{"formula": "C8H10K4O13", "sg": "C2", "case": "(001) surface plane, H termination above KO2", "xc": "r2SCAN+rVV10", "position of filled surface states above the valence band edge [eV]": 0.18, "direction-averaged surface stress (tensile positive) [N/m]": -0.1}
{"formula": "BaIn2Se4", "sg": "Fddd", "case": "In-site Sn, Wyckoff position 32h (0.12, 0.26, 0.75)", "xc": "HSE", "(+1/0) donor level above the valence band [eV]": 2.03, "donor ionization energy (+1/0) [eV]": 0.64, "acceptor ionization energy (0/−1) [eV]": 2.14, "(0/−1) acceptor level below the conduction band [eV]": 0.53}
{"formula": "Ca2Rh5B4", "sg": "Fmmm", "case": "(010) surface plane, half a plane of Ca2Rh termination above 2 B", "xc": "r²SCAN", "outward relaxation of surface Ca atoms relative to the slab center [Å]": -0.15, "outward relaxation of surface Rh atoms relative to the slab center [Å]": -0.07}
{"formula": "rutile GeO2", "sg": "P42/mnm", "case": "N on O's site next to interstitial H", "xc": "HSE", "remark": "N_O–H_i(+6) can rearrange into a lower defect; N_O–H_i(+6) may not be converged; the host may rearrange around N_O–H_i(+6)", "metastable (+6/+5) transition level above the valence band [eV]": 0.13, "metastable (+6/+5) transition level below the conduction band [eV]": 3.61}